Simulation summary

[transition-state theory on ωB97M-V//r²SCAN+rVV10] methylated a-SiO2 slab modeling SiOCH, bearing 2.8 Si-CH3 groups and 1.4 OH groups per nm², bis(2,4-dimethylpentadienyl)ruthenium adsorbed on a full inhibitor layer of (dimethylamino)trimethylsilane (bound by SiMe3(NMe2) + H* → SiC3H9* + C2H7N; 0.7 per nm²), 1.45 nm² periodic slab, gas held at 10 Pa (remark: not checked against measurements; one patch of a glass that a learned potential made; the slab may have a lower form; with estimated vibrations): log10 of the equilibrium fractional coverage of the molecular (non-dissociated) precursor state at 250 °C, ignoring its reactions = -8.7
[transition-state theory on r²SCAN+rVV10] amorphous Si3N4 film surface with NH2 and NH site densities of 4.3 and 4.3 nm⁻², respectively, RuO4 adsorbed on a full inhibitor layer of acetylacetone (enol) (bound by Hacac + NH2* → C5H7O2* + NH3; 3.4 per nm²), less one molecule per cell,, 1.16 nm² periodic slab, gas held at 10 Pa (remark: not checked against measurements; one patch of a glass that a learned potential made; the slab has a lower form; with estimated vibrations): log10 of the equilibrium fractional coverage of the molecular (non-dissociated) precursor state at 250 °C, ignoring its reactions = -6.2
[transition-state theory on r²SCAN+rVV10] Ru(0001), with a full layer of H in fcc hollows, butanethiol adsorbed, 1.01 nm² cell, gas at 10 Pa (remark: not checked against measurements): log10 of the equilibrium fractional coverage of the molecular (non-dissociated) precursor state at 250 °C, ignoring its reactions = -7.2
[transition-state theory on r²SCAN+rVV10] clean tungsten (110) surface, tricarbonyl(trimethylenemethane)ruthenium adsorbed on a full inhibitor layer of acetic acid (bound by AcOH → C2H3O2* + ½ H2; 7.4 per nm²), 1.48 nm² periodic slab, gas held at 10 Pa (remark: not checked against measurements; with estimated vibrations): log10 of the equilibrium fractional coverage of the molecular (non-dissociated) precursor state at 250 °C, ignoring its reactions = -10.7
[transition-state theory on rev-vdW-DF2//r²SCAN+rVV10] clean TiN(100), tricarbonyl(trimethylenemethane)ruthenium adsorbed on a full inhibitor layer of pyrrole (bound by pyrrole → C4H4N* + ½ H2; 3.9 per nm²), less one molecule per cell,, 1.78 nm² periodic slab, gas held at 10 Pa (remark: not checked against measurements; the inhibitors move aside, over an unknown barrier; with estimated vibrations): log10 of the equilibrium fractional coverage of the molecular (non-dissociated) precursor state at 250 °C, ignoring its reactions = -5.3
[transition-state theory on rev-vdW-DF2//r²SCAN+rVV10] clean copper (111) surface, SiH2I2 adsorbed on a full inhibitor layer of butanethiol (bound by BuSH → C4H9S* + ½ H2; 6.1 per nm²), less one molecule per cell,, 1.48 nm² periodic slab, gas held at 10 Pa (remark: not checked against measurements; with estimated vibrations): log10 of the equilibrium fractional coverage of the molecular (non-dissociated) precursor state at 400 °C, ignoring its reactions = -8.8